crystal, symmetry, case, functional, remark, result
monoclinic BiSbTe3, "P2/m, #10", -, rVV10, doubtful: the gap is so narrow that the bands may be crossed or inverted, calculated band gap 0.09 eV
trigonal W2HfO8, "P-3m1, #164", +1.6% biaxial strain in the (0001) plane, rVV10, doubtful: it relaxed to a cell whose proportions differ from the given one's by over 8%, volume 15.3 Å³ per atom
L10 CuPd, "P4/mmm, #123", -, r2SCAN, -, bulk modulus 174 GPa
triclinic V5NbHf2S12, "P1, #1", -, r2SCAN-L, doubtful, hole mass (harmonic mean over directions) 3.953 m_e
hexagonal TaB2, -, "-3% uniaxial strain along [11-20], other dimensions held", r2SCAN, -, mean distance to the nearest neighbour 1.963 Å; shortest distance from B to its first shell of neighbours 1.743 Å; longest distance from B to its first shell of neighbours 1.783 Å
tetragonal CuNiZr, "I4mm, #107", -, HSE06, -, calculated band gap 0.00 eV
La2Fe2MnRhSi4, C222, -, optB88-vdW, -, density of states within about 0.4 eV of the Fermi level 0.749 states/eV per atom; spin polarisation near the Fermi level -8.00 %; largest spin moment on one atom 0.519 μB
rhombohedral TaSrN2, "R-3m, #166", -, PBEsol, -, volume 12.9 Å³ per atom